{"compound": "gaseous ZrCl2Br", "system": "name: bromodichlorozirconium", "method": "B2GP-PLYP-D3(BJ)//ωB97X-D3(BJ)", "remark": "not checked against measurements; a ground state's spin is unsure", "EA_ad [eV]": 1.33, "vertical detachment energy (VDE) of the anion [eV]": 1.42}
{"compound": "gaseous GeCl2(Me-amd)", "system": "name: dichloro(N,N'-dimethylacetamidinato)germanium", "method": "ωB97M-V//ωB97X-D3(BJ)", "remark": "not checked against measurements", "adiabatic IE [eV]": 5.82}
{"compound": "hydrolytic Si–N scission by the acid H3O⁺(aq) in a Si(NH2)(OH)2-NH2 cluster representing silicon nitride", "system": "3 extra explicit H2O, [etchant] = 1 M, associative pathway", "method": "ωB97M-V/SMD//B3LYP-D4", "remark": "this method missed its lab check; in ωB97M-V/SMD it lies below a neighboring minimum, so is no barrier from that side", "relative Gibbs energy of TS2 (hydrogen transfer, 25 °C, separated reactants as zero) [kJ mol⁻¹]": -7.3, "Gibbs energy ΔG of transition state 3 (involving 2 hydrogen transfers) at 25 °C referenced to the reactants at infinite separation [kJ mol⁻¹]": -3.2}
{"compound": "monoclinic hafnium(IV) oxide", "system": "(N_O + N_O) complex, net charge -1, electron spin 1/2, host O sites with 4 bonds to Hf averaging 2.20 Å and 4 averaging 2.20 Å, symmetry close to Ci", "method": "HSE06 hybrid DFT", "remark": "this charge is never the stable one", "total spin population on the Hf atoms [electrons]": 0.04, "total spin population on the N atoms [electrons]": 0.85, "total spin population on the O atoms [electrons]": 0.10}